DFT results

When tetragonal HoPt2Si2 (P4/nmm) is calculated with r2SCAN (remark: 4f moments left out), the magnetic moment is 0.0 μ_B/atom.
When orthorhombic CsCu2Ni2Se2 (Cmmm) is calculated with PBE, the magnetic moment is 0.0 μ_B/atom.
When Ni4Bi3Sb (Pmm2) is calculated with r2SCAN, the magnetic moment is 0.0 μ_B/atom.
We ran r²SCAN+rVV10 on triclinic AlBe3Ga7I16 (P1) and found that its magnetic moment is 0.0 μ_B/atom.
We ran r2SCAN on Ni2IrPt2 (I4mm) and found that its magnetic moment is 0.0 μ_B/atom.
We ran BEEF-vdW on orthorhombic Ni2SnY2 (Immm) and found that its magnetic moment is 0.0 μ_B/atom.
When orthorhombic AsPdRh (Pnma) is calculated with r²SCAN+rVV10, the magnetic moment is 0.0 μ_B/atom.
We ran r2SCAN on rhombohedral F6NaSb (R-3) and found that its magnetic moment is 0.0 μ_B/atom.
We ran r2SCAN on orthorhombic Cu2La3Rh2Zn4 (Immm) and found that its magnetic moment is 0.0 μ_B/atom.
We ran r2SCAN on rhombohedral H6OsZn2 (R-3) and found that its magnetic moment is 0.0 μ_B/atom.
We ran r2SCAN on KIr2SiB (I4mm) and found that its magnetic moment is 0.0 μ_B/atom.
We ran r2SCAN on Ra2Pd2CuTl (Cm) and found that its magnetic moment is 0.0 μ_B/atom.